First-principles data

DFT (r2SCAN) predicts that near-interfacial oxygen vacancy in the HfSiO4/Si(001) system (0.7 Å into the amorphous HfSiO4 from interface 2, the lower (001) face of Si against HfSiO4, total charge +1, reaction: H in the O vacancy → the vacancy + H on a nearby anion) (remark: one path at one site in one model; not checked against measurements) has an E_a (forward) of 1.95 eV, an energy of the transition state relative to the final state of 0.94 eV and a reaction energy of 1.01 eV.
HISS predicts that a Si dangling bond (backed by three Si) near the interface of SiO2 on Si(001) (model 3) (0.8 Å into the Si from interface 2, total charge 0, reaction: Si• + H2O → Si-OH + H) (remark: one path at one site in one model; the bonds that change differ from those named; the released atom ends up bonded, not free; the reactants have a lower arrangement; not checked against measurements) has an E_a (forward) of 1.04 eV.
HISS gives a Si dangling bond (backed by two Si and one Ge, a model of the Pb1 centre) near the interface of SiO2 on Si0.5Ge0.5(001) pseudomorphic to Si (1.0 Å into the Si0.5Ge0.5 from interface 1, total charge 0, reaction: Si-H → bare Si + H on a nearby anion) (remark: one path at one site in one model; the same calculation in HSE06 missed its lab check) an E_a (forward) of 2.85 eV, an energy of the transition state relative to the final state of 0.18 eV and a reaction energy of 2.67 eV.